DFT results

* Re on Cu's site in amorphous Cu50Zr50, mean over sites: r2SCAN (remark: not checked against measurements; a learned potential made the glass; only 1 site gave a value; sites were chosen for an easy hop of the host's atom) attractive interaction energy with a neighbouring Cu vacancy (negative if repulsive) 0.16 eV